Simulation summary

initially bare 4H-SiC(11-20), after adsorbing 1.9 I per nm² (1.07 nm² cell) was studied in r²SCAN+rVV10, where its pre-modification mean Bader charge of surface Si that becomes bonded to 1 added I equals 2.76 e, its post-modification mean Bader charge of surface Si bound to 1 added I equals 2.73 e, its d_bb(Si–C), mean over intact back bonds, before modification, surface Si bonded to 1 added I equals 1.796 Å and its mean interatomic distance along intact Si–C back bonds in the modified surface, for surface Si binding 1 added I equals 1.873 Å.